tetragonal Li2CuAgS2 (space group No. 115)
functional: r2SCAN
maximum phonon frequency at Γ (simulation cell): 424.9 cm⁻¹
enthalpy of mixing ΔH_mix from the P42/mmc end members LiCuS and LiAgS: 6.837 meV atom⁻¹

MgHgZn2O4 (space group P3m1), (11-20) surface, 5.0 Å film
functional: PBE
average nearest-neighbour interatomic distance: 1.945 Å
film thickness (nucleus to nucleus): 3.843 Å
separation of the closest pair of atoms: 1.860 Å

tetragonal BaPd2PAs (space group No. 123)
functional: PET-OMAD-S (machine-learned potential)
formation energy from the elements: -0.79 eV atom⁻¹

tetragonal LiAlSi (space group No. 129), neutral Li-on-Si antisite, 24 atoms per supercell, pure elements as reference
functional: SevenNet-l3i5 (machine-learned potential)
defect formation energy: 0.28 eV

rhombohedral Nb2WMo2 (space group No. 166), (0001) slab, slab thickness = 4.6 Å
functional: optB86b-vdW
mean density of states in a window of roughly ±0.2 eV centred on EF: 1.201 states/eV per atom

monoclinic ordered GeS0.5Te0.25Se0.25 (space group No. 7)
functional: rev-vdW-DF2
formation energy from the elements: -0.25 eV atom⁻¹

tetragonal AgFeAs (space group No. 129)
functional: PBEsol
formation energy from the elements: -0.02 eV atom⁻¹

rhombohedral PtCoO2 (space group No. 166), (11-20) slab, slab thickness = 5.6 Å
functional: PBE
mean density of states in a window of roughly ±0.2 eV centred on EF: 0.582 states/eV per atom